Computed values

MACE-MPA-0 (machine-learned potential) run on CoCu2 [C2/m] (remark: without LO-TO splitting) finished: highest-frequency Γ mode without LO–TO splitting = 247 cm⁻¹
PBEsol run on CoNiSi4 [P4/mmm], arsenic substitutional on silicon (As(Si)), doped with 25% arsenic and biaxially strained by -1% in the (001) plane finished: density of states within about 0.4 eV of the Fermi energy = 0.313 states/eV per atom
r2SCAN+D3(BJ) run on Hf2TiS6 [C2/m], sheet, 1 layer finished: conduction band minimum below the vacuum level = 5.60 eV
PBE+D3(BJ) run on β-LiAg [Pm-3m] finished: density of states within about 0.4 eV of the Fermi energy = 0.285 states/eV per atom, G_VRH = 19.26 GPa, aggregate Young's modulus Y (VRH) = 51.61 GPa, largest normal-mode wavenumber at the simulation cell's Brillouin-zone center = 404.7 cm⁻¹, polycrystalline Poisson's ratio ν (Hill average) = 0.340